Computed values

Crystal	Case	Functional	Remark	Energy of the highest point on the proposed reaction path with respect to the isolated adsorbed products [eV]
O2 dissociation (O2* → 2 O*) on Ru(0001) with 5.9 preadsorbed CO per nm²	surface cell area 1.02 nm²	r2SCAN+rVV10//rev-vdW-DF2	the same calculation in rev-vdW-DF2 missed its lab check on clean surfaces' barriers; no saddle, as the path falls straight to the products	3.89